Computed values

Al5B2P2As5 (R3m)
functional: MACE-MPA-0 (machine-learned potential)
volume: 19.9 Å³/atom

La3Pd2Ge2 (Immm)
functional: DFT (PBEsol)
formation energy: -0.84 eV/atom

cubic Hf3N4 (I-43d), +1.5% biaxial strain in the (110) plane
functional: HSE06 hybrid DFT
density: 12.83 g/cm³
mean distance to the nearest neighbour: 2.183 Å
shortest distance from Hf to its first shell of neighbours: 2.181 Å
longest distance from Hf to its first shell of neighbours: 2.528 Å
strain normal to the (110) plane: -0.961 %
observed: unstrained Hf3N4 (cubic (c-Hf3N4), I-43d): density 13.06 g/cm³

AgMnSe2 (R3m)
functional: SCAN
calculated band gap: 0.00 eV

LiLuH4 (I41/a)
functional: DD-r2SCANH
calculated band gap: 4.45 eV

Y4SiO8 (C2/m), at 1.5 GPa
functional: r2SCAN meta-GGA
longest distance from Y to its first shell of neighbours: 2.510 Å
change in volume: -1.008 %

BiVCl6 (R-3), +1% uniaxial strain along [0001]
functional: DFT-LDA
volume: 22.2 Å³/atom

GaBN2 (R3m)
functional: DFT (PBEsol)
hole mass (harmonic mean over directions): 0.582 m_e
shear modulus (Hill average): 134.4 GPa
Young's modulus (Hill average): 340.9 GPa
elastic constant C11: 386.4 GPa
elastic constant C12: 177.7 GPa